Formula & Symmetry & Method & Result \\
\hline
orthorhombic AlCa2Ge & Amm2 & r²SCAN & R at λ = 450 nm 44 %; R at λ = 550 nm 45 %; R at λ = 633 nm 51 %; R at λ = 650 nm 51 % \\
rhombohedral VCa3Br8 & R-3m & r²SCAN+U+rVV10 & effective mass of electrons in the (001) plane 2.1 m₀; effective mass of electrons along the crystallographic c axis 2.7 m₀ \\
Rh2SnSi & Pmmn & r²SCAN & D(EF) with spin-orbit interaction 0.29 per eV per atom \\
usovite (Al2MgCaBa2F14) & - & r²SCAN with spin–orbit coupling & hole-band spin splitting 0.00 meV; valence-band spin-splitting constant 0.00 eV Å; conduction-electron spin splitting 0.00 meV; conduction-band spin-splitting coefficient α 0.00 eV Å \\
rhombohedral Sn2Ag2Mg2La & R-3m & r²SCAN & per-atom electron population of the occupied La(5d) states 2.3; band center ε_5d − EF of occupied La states -2.13 eV; per-atom electron population of the occupied La(4f) states 0.1; band center ε_4f − EF of occupied La states -1.37 eV; per-atom electron population of the occupied Ag(4d) states 9.8; band center ε_4d − EF of occupied Ag states -5.44 eV \\
rhombohedral Al7Ag2Sc3 & R-3m & r²SCAN & ħω_p 3.52 eV; Fermi velocity vF (rms) 4.67 ×10⁵ m/s; ρλ 19.8 ×10⁻¹⁶ Ω m²; min. plasma freq. 3.32 eV; largest principal value of ωp 3.62 eV; ρλ product along the best axis 18.6 ×10⁻¹⁶ Ω m² \\
orthorhombic Al3Cu2PdZrSc2 & Amm2 & r²SCAN & atomic volume 17 A^3/atom \\
tetragonal Sn4AuRh3Ca2 & P-4m2 & r²SCAN & imaginary part of the interband dielectric function at 0.5 eV 88; imaginary part of the interband dielectric function at 0.75 eV 52; imaginary part of the interband dielectric function at 1 eV 31; imaginary part of the interband dielectric function at 1.25 eV 20; imaginary part of the interband dielectric function at 1.5 eV 13; imaginary part of the interband dielectric function at 2 eV 9.7 \\